Q: What does r2SCAN meta-GGA give for a Si dangling bond (backed by three Si) with added Br near the interface of SiO2 on Si0.75Ge0.25(001) strained to Si (0.8 Å into the Si0.75Ge0.25 from interface 2) (remark: one site in one model; the site was built around H, so may be tight; a lower structure may be missing; not checked against measurements)?
A: The bromine binding energy (positive when bound, relative to the free atom) for a charge-conserving reaction at q = 0 is 2.57 eV, the bromine binding energy referenced to the free atom (Fermi energy at the Si₀.₇₅Ge₀.₂₅ valence-band maximum, positive if favourable) is 2.57 eV, the E_b vs. free Br atom (E_F = E_v + E_g/2 in Si₀.₇₅Ge₀.₂₅, > 0 if bound) is 2.57 eV and the Br binding energy relative to the gas-phase atom (positive when bound, electron chemical potential at the Si₀.₇₅Ge₀.₂₅ CBM) is 2.44 eV.

Task: estimate the LAK on r2SCAN geometries result for an O atom (bonded to 2 Ga and 1 Zn; 3.36 Å from the defect) at interstitial H (charge -1; as a hydroxyl; nearest metals Zn at 2.6 Å, In at 2.7 Å, Ga at 3.4 Å, Ga at 3.5 Å and Zn at 3.6 Å) in amorphous InGaZnO4 of low density (5.24 g/cm³) (remark: such values missed their lab check; a learned potential made the glass; metals trap two of the electrons, and in HSE06 such forms are almost never as stable as charge +1; includes a lasting rearrangement of the glass).
Answer: ¹⁷O quadrupolar coupling constant C_Q 3.56 MHz

Q: What does DFT (PBEsol) give for the band of the scissor of NH2 bonded to Si (6 modes per cell) at the reacting site before the step N-H* + HfBr4 → N-HfBr3* + HBr on (0001) face of beta-Si₃N₄ carrying 6.0 NH₂ sites and 6.0 NH sites per nm² (slab model with a cell area of 1.5 nm²) (remark: not checked against measurements)?
A: The absolute IR intensity A per cell (E-field perpendicular to the surface) is 180 km/mol.

Q: What does r2SCAN ΔSCF on r2SCAN+rVV10 geometries give for a Zr atom (in C8H26N4Zr; bonded to 4 N, and to O of the surface) of reacted Zr(NMe2)4 (turned into C8H26N4Zr (with H2 from the slab, on O)) on hydroxylated m-HfO₂(1̄11) surface with terminal OH, bridging OH and H₂O coverages of 2.3, 2.3 and 2.3 nm⁻² (adsorbate coverage of 0.76 per nm²) (remark: not checked against measurements; other products may be lower; less sure for a transition metal in a compound)?
A: The core-level binding-energy shift of Zr 3d5/2 with respect to Zr bonded to 4 N in Zr(NMe2)4 vapor is 1.19 eV, the initial-state part of the Zr 3d5/2 shift (relative to Zr bonded to 4 N in gaseous Zr(NMe2)4) is 1.96 eV and the final-state (screening) part of the Zr 3d5/2 shift (relative to Zr bonded to 4 N in gaseous Zr(NMe2)4) is -0.77 eV.

Task: estimate the r2SCAN+rVV10 result for an As dangling bond (backed by one Al, one Ga and one In) near the interface of Al2O3 on As-terminated In0.5Ga0.5As(001) (1.1 Å into the In0.5Ga0.5As from interface 1, the upper As-terminated (001) face of In0.5Ga0.5As against Al2O3, total charge 0, reaction: As-H + H′2 → As-H′ + HH′) (remark: one path at one site in one model; an end point may not be fully relaxed; more than one step, with one saddle converged; not checked against measurements).
Answer: energy at the top of the reaction barrier, taking the isolated uncharged passivated site plus H₂ in vacuum as zero 1.14 eV

Q: What does HSE06 hybrid DFT give for hydrogen interstitial (H_i) in amorphous In-Si oxide with In:Si = 5:1 (155-atom supercell, sample 1, E_F at the CBM, referenced to ½H₂) (remark: a learned potential made the glass; not checked against measurements; includes a lasting rearrangement of the glass)?
A: The most-stable-site formation energy (charge -1, OH plus two adjacent trapped electrons) is 0.12 eV.

Q: What does HSE06 hybrid DFT give for a Si vacancy with N in place of C beside it near the interface of nitrided SiO2 on the polar faces of 4H-SiC (3.2 Å into the 4H-SiC from interface 1, the Si face, (0001), of 4H-SiC against nitrided SiO2) (remark: one site in one model; a broken-symmetry spin state; this method missed its lab check)?
A: The isotropic C1̄3 HFC of the atom with the most spin, q = 0 is 62.2 MHz.

Task: estimate the r2SCAN+rVV10 result for the band of the rock of CH3 bonded to C (mixed with the C-C stretch of CH3 bonded to C; the 2nd highest in wavenumber of 3 such; 5 modes per cell) at the reacting site after the step O-H* + Mo(NtBu)2(NMe2)2 → O-Mo(NtBu)2(NMe2)* + HNMe2 on alpha-cristobalite SiO₂ (101) surface carrying 4.9 × 10¹⁴ single silanols/cm² (slab model with a cell area of 1.6 nm²) (remark: the product may have lower forms).
Answer: contribution of the assigned motion to the band 67 %

Task: estimate the r2SCAN meta-GGA result for a silicon–magnesium defect pair (Si_{Zn}–Mg_{Zn}) in zinc monoxide (ZnO) (charge +2, Cs symmetry, local vibrational mode: the 2nd highest of 9 found about its light atoms) (remark: further local modes may be missing).
Answer: fractional contribution of the defect's silicon atom to the kinetic energy of the mode 0.46, fraction of the mode's kinetic energy on an O atom 1.66 Å from the defect's Si (largest fraction among 3 such atoms) 0.23, KE(O)/KE(mode) for O at 1.66 Å from defect Si (2nd highest ratio of 3 such atoms) 0.15, fractional contribution to the mode's kinetic energy from the 3rd largest contributor of 3 oxygen atoms 1.66 Å from the defect's silicon 0.10, squared amplitude of the normalised mass-weighted eigenvector on one O atom at a distance of 1.67 Å from the defect Si 0.04 and polar angle θ of the displacement relative to c (defect Si) 70 deg

Task: estimate the transition-state theory on r2SCAN+rVV10 with RPBE's prefactor result for a single Pb adatom on Ni(111) (remark: this method missed its lab check on barriers; only a scale, as the barrier is under 3 kT).
Answer: hopping rate per path in the easiest direction at 25 °C 7.8e+10 s⁻¹, hopping rate per path in the easiest direction at 100 °C 1.2e+11 s⁻¹, hopping rate per path in the easiest direction at 250 °C 2e+11 s⁻¹ and hopping rate per path in the easiest direction at 400 °C 2.6e+11 s⁻¹

Task: estimate the rev-vdW-DF2 result for Al(C₂H₅)₃* dissociation to Al(C₂H₅)₂* and C₂H₅* on the Al-terminated Al₃Ti(110) surface at a precoverage of 7.1 Br nm⁻² (periodic surface cell of 1.4 square nanometres) (remark: this method missed its lab check on clean surfaces' barriers; the surface itself rearranges; the layer has a lower arrangement that the search missed; the search may have missed a lower arrangement of the layer; may include a further rebuilding of the surface; only an estimate, as no saddle converged).
Answer: activation barrier relative to the adsorbed reactant 1.37 eV

Task: estimate the r2SCAN meta-GGA result for an O atom (neighbours Zn at 1.95 Å (which has 4 O), Zn at 2.00 Å (4 O), In at 2.10 Å (5 O), Zn at 2.45 Å (3 O); 3.34 Å from the defect) at an O vacancy (charge 0; the missing O was bonded to 1 In and 2 Zn; nearest metals Zn at 1.6 Å, Zn at 1.6 Å, In at 1.9 Å, Zn at 3.3 Å and Zn at 3.4 Å) in amorphous indium-zinc oxide (1:2 In:Zn) (remark: not checked against measurements; a learned potential made the glass; with the core hole its sign may differ).
Answer: initial-state O 1s core-level binding energy shift relative to the O average in the defect-free film 0.26 eV and initial-state O 1s core-level binding energy shift relative to the same atom in the defect-free structure -0.09 eV

Task: estimate the rev-vdW-DF2 result for a single SnS₂ sheet on a polar monolayer Ga₂Se₃ substrate of the α-In₂Se₃ structure type (1×1 on 1×1 supercell, polar layer strained to match, on reversing its polarization from pointing away from SnS₂ to pointing toward it) (remark: not checked against measurements; rough, as the gap is nearly or fully closed).
Answer: change in electrostatic potential discontinuity (vacuum above the slab minus vacuum below it) 1.674 V

Q: What does HSE06 on r2SCAN geometries give for a Ga atom (bonded to 4 O at 1.81 to 1.91 Å) in amorphous indium gallium zinc oxide with an atomic ratio of In:Ga:Zn = 3:1:1 (defect-free, melt-quenched sample 5) (remark: such values missed their lab check; a learned potential made the glass)?
A: The C_Q(⁷¹Ga) is 19.8 MHz.

Task: estimate the optB86b-vdW result for a 4-layer stack of BN in Ab Bc Ca Bc stacking (registry given bottom first, anions in caps) (remark: not checked against measurements; this method probably binds layers somewhat too strongly).
Answer: binding energy per pair of adjacent layers 25.32 meV/Å²

Q: What does HSE06//r2SCAN+rVV10 give for the reaction HBr(g) → HBr(surface, split or whole) on initially bare GaAs(110), after adsorbing 2.2 HBr per nm² (1.35 nm² cell) (remark: r2SCAN+rVV10 missed its lab check on metals)?
A: The mean reaction energy between zero coverage and this coverage is -1.29 eV and the mean energy of reaction for raising the coverage from 0.7 per nm² to this value is -1.34 eV.

Q: What does r2SCAN+rVV10 give for an O atom (in OH; bonded to H, and to 4 Cu of the surface; one of 2 alike) of reacted H2O2 (split into 2 × OH (on Cu)) on bare Cu(100) (coverage 0.99 per nm²) (remark: other products may be lower)?
A: The interatomic distance between bonded O and H atoms is 0.97 angstrom, the shortest adsorbate–surface O–Cu distance is 2.12 angstrom, the longest O–Cu(surf) bond length is 2.15 angstrom and the perpendicular height above the outermost heavy atom of the adsorbate-free substrate is 1.2 angstrom.

Q: What does HSE06 on r2SCAN geometries give for AlP (F-43m) with Te replacing 3.12% of the P atoms (7.6×10²⁰ cm⁻³) (periodically doped with neutral impurities, r2SCAN cell parameters from before doping, excluding SOC) (remark: this method missed its lab check)?
A: The electron optical mass is 0.393 m_0 and the unscreened free-carrier plasma energy is 1.63 eV.

Q: What does HSE06 on r2SCAN+rVV10 geometries give for B3-type ZnS with Mg at 16.7% cation-site occupancy (σ = 0, single SQS configuration, Zn₄₀Mg₈S₄₈) (remark: this method missed its lab check)?
A: The calculated energy band gap (counting any defect levels) is 3.58 eV.

Q: What does PBE0-D3(BJ) on r2SCAN+rVV10 geometries give for the reaction Te-O + NH3 → Te-NH2 + H-O of one molecule with one Te-O bond in glassy TeO₂ (at one 1.84 Å bond picked for a low transition state, with the attacked Te bonded to 4 O, and the leaving O to 1 Te) (remark: not checked against measurements; a learned potential made the glass)?
A: The ΔE(free molecule + empty glass → pre-reaction complex) is 0.00 eV.

Task: estimate the r2SCAN+rVV10 result for 4H-SiC(0001̄) with one H on each top C atom, after adsorbing 6.1 HCl per nm² (in-plane supercell area: 0.98 nm2) (remark: a rebuilt layer, which a real surface needn't reach; on the hexagonally stacked one of this polytype's two terraces).
Answer: mean net atomic charge (Bader) before modification, surface C that gains 1 added H neighbors -2.54 e, average Bader charge on surface C atoms with 1 added H, after surface modification -1.84 e, mean interatomic distance, prior to modification, along the C–Si back bonds that stay intact, for surface C binding 1 added H 1.879 angstrom and average backbond length to Si after the modification for surface C bound to 1 of the added H (intact backbonds only) 1.860 angstrom

Q: What does r2SCAN+rVV10 give for the reaction O-InMe(dmp)* + H2O → O-In(OH)(dmp)* + CH4 (co-reactant's ligand exchange; following O-H* + InMe2(dmp) → O-InMe(dmp)* + CH4; the grafted In is bonded to two OH of the surface; dmp = 3-dimethylaminopropyl) on rutile SnO₂(110), hydroxylated with 4.7 terminal OH/nm² and 4.7 bridging OH/nm² (1.29 nm² simulation cell) (remark: sensitive to the slab's thickness)?
A: The d(H–C) at the TS (bond formed) is 1.39 angstrom, the d(In–O) at the TS (bond formed) is 2.26 angstrom, the transition-state interatomic distance of the O–H bond broken in the reaction is 1.24 angstrom, the transition-state interatomic distance of the In–C bond broken in the reaction is 2.51 angstrom and the lower bound on the magnitude of the imaginary frequency at the transition state is 1230 cm-1.

Q: What does HISS give for a Si dangling bond (backed by three Si, a model of the Pb1 centre) with added F near the interface of SiO₂/Si(001) (model 2) (distance from interface 2 into the Si: 1.1 Å) (remark: one site in one model; the site was built around H, so may be tight; a lower structure may be missing; not checked against measurements)?
A: The fluorine binding energy (positive when bound, relative to the free atom) for a charge-conserving reaction at q = 0 is 5.51 eV, the BE relative to gas-phase atomic F (E_F − E_V = 0 in Si, positive = favorable binding) is 5.36 eV, the fluorine binding energy referenced to the free atom for a Fermi level in the middle of the silicon band gap (positive when bound) is 5.51 eV and the energy gained on binding a free fluorine atom when the Fermi level lies at the conduction band minimum of silicon is 5.51 eV.

Q: What does rev-vdW-DF2 give for PH/Rh(100) (remark: this method missed its lab check)?
A: The reaction energy of formation from gaseous PH₃ and gaseous H₂ is -3.09 eV.